{"compound": "rhombohedral lithium magnesium boride (LiMgB₃)", "space_group": "No. 166", "method": "r2SCAN meta-GGA", "calculated band gap [eV]": 0.00}
{"compound": "Be2Al3BS8", "space_group": "P-4", "method": "HSE06 hybrid DFT", "calculated band gap [eV]": 3.72}
{"compound": "monoclinic CsSbO₃", "space_group": "No. 12", "method": "PBE0", "calculated band gap [eV]": 4.35}
{"compound": "BeSiB2O6", "space_group": "Fdd2", "method": "DD-r²SCANH", "calculated band gap [eV]": 10.50}
{"compound": "trigonal gadolinium gold oxide (GdAu₃O₆)", "space_group": "No. 164", "method": "HSE06 hybrid DFT", "calculated band gap [eV]": 3.13}
{"compound": "hexagonal ordered Cd₀.₇₅Zn₀.₂₅S", "space_group": "No. 186", "method": "G0W0 with spin-orbit coupling", "calculated band gap [eV]": 2.65}
{"compound": "rhombohedral KIO₃", "space_group": "No. 161", "method": "r2SCAN meta-GGA", "calculated band gap [eV]": 3.32, "experiment": "KIO3 (P1): optical gap = 4.02 eV (single crystal, 298 K, optical absorption edge)"}
{"compound": "cubic WCrSrBaO₆", "space_group": "No. 216", "method": "r2SCAN meta-GGA", "calculated band gap [eV]": 0.00}
{"compound": "Zn2GaO2N", "space_group": "Cmc21", "method": "HSE06 hybrid DFT", "calculated band gap [eV]": 2.36}
{"compound": "trigonal magnesium zinc nitride (MgZn₂N₂)", "space_group": "No. 164", "method": "r2SCAN meta-GGA", "calculated band gap [eV]": 0.69}
{"compound": "trigonal cesium beryllium iodide (CsBe₂I₅)", "space_group": "No. 157", "method": "r2SCAN meta-GGA", "calculated band gap [eV]": 4.25}
{"compound": "trigonal bismuth titanium oxide (Bi₂Ti₂O₇)", "space_group": "No. 144", "method": "r²SCANh", "calculated band gap [eV]": 3.75, "experiment": "Bi2Ti2O7 (Fd-3m): band gap = 3.0 eV"}
{"compound": "SiS2F12", "space_group": "R-3", "method": "HSE06 hybrid DFT", "calculated band gap [eV]": 7.19}
{"compound": "KSr2As", "space_group": "R-3m", "method": "r²SCAN+rVV10", "calculated band gap [eV]": 0.00}
{"compound": "CuCd2AlTe4", "space_group": "I-42m", "method": "HSE06 with spin-orbit coupling", "calculated band gap [eV]": 1.58}
{"compound": "tetragonal thallium aluminum arsenide (TlAl₃As₄)", "space_group": "No. 121", "method": "HSE06 hybrid DFT", "calculated band gap [eV]": 1.64}
{"compound": "tetragonal zinc beryllium telluride (ZnBeTe₂)", "space_group": "No. 115", "method": "HSE06 hybrid DFT", "calculated band gap [eV]": 2.51}
{"compound": "hexagonal intermetallic Mn₂IrBe₃", "space_group": "No. 194", "method": "r2SCAN meta-GGA", "calculated band gap [eV]": 0.00}
{"compound": "orthorhombic titanium tantalum oxide (Ti₇Ta₄O₂₄)", "space_group": "No. 47", "method": "r²SCANh", "calculated band gap [eV]": 2.94}
{"compound": "hexagonal potassium lithium tin telluride (KLiSn₂Te₃)", "space_group": "No. 186", "method": "HSEsol", "calculated band gap [eV]": 1.37}
{"compound": "tetragonal Al₂HgGeAs₄", "space_group": "No. 121", "method": "HSE06 hybrid DFT", "calculated band gap [eV]": 1.25}
{"compound": "SmHgW2O8", "space_group": "P-1", "method": "HSE06 hybrid DFT", "remark": "4f levels left out", "calculated band gap [eV]": 3.83}
{"compound": "Cd2Sc3SbS8", "space_group": "R-3m", "method": "HSE06 hybrid DFT", "calculated band gap [eV]": 1.00}
{"compound": "MoO2F2", "space_group": "R32", "method": "G0W0 with spin-orbit coupling", "calculated band gap [eV]": 5.95}
{"compound": "rhombohedral TiBaO₃", "method": "G0W0 with spin-orbit coupling", "calculated band gap [eV]": 4.44, "experiment": "TiBaO3 (tetragonal, P4mm): band gap = 3.3 eV"}
{"compound": "orthorhombic yttrium chromium oxide (Y₂Cr₃O₁₂)", "space_group": "No. 21", "method": "HSE06 hybrid DFT", "calculated band gap [eV]": 3.58}
{"compound": "monoclinic InSb₃O₆", "space_group": "No. 5", "method": "HSE06 hybrid DFT", "calculated band gap [eV]": 3.38}
{"compound": "tetragonal aluminum zirconium oxide (Al₄Zr₃O₁₂)", "space_group": "No. 125", "method": "HSE06 hybrid DFT", "calculated band gap [eV]": 5.17}
{"compound": "KCu3O2", "space_group": "P-3m1", "method": "HSE06 hybrid DFT", "calculated band gap [eV]": 2.73}
{"compound": "tetragonal Al₂MgGeN₄", "space_group": "No. 121", "method": "DD-RSH-CAM with spin-orbit coupling", "calculated band gap [eV]": 5.45}
{"compound": "trigonal SbBO₆Te", "space_group": "No. 143", "method": "DD-RSH-CAM with spin-orbit coupling", "calculated band gap [eV]": 5.34}
{"compound": "trigonal scandium hafnium telluride (ScHfTe₃)", "space_group": "No. 156", "method": "r2SCAN meta-GGA", "calculated band gap [eV]": 0.00}